Computed values

1. HgMg₂ZnS₂Se₂ [Amm2, orthorhombic]: PBEsol unit-cell parameter a 4.077 Å, lattice parameter b 8.234 Å, lattice parameter c 11.45 Å, theoretical density 4.635 g/cm3, mean distance to the closest neighbouring atom 2.440 Å, average bond length from Zn to its 4 closest atoms 2.428 Å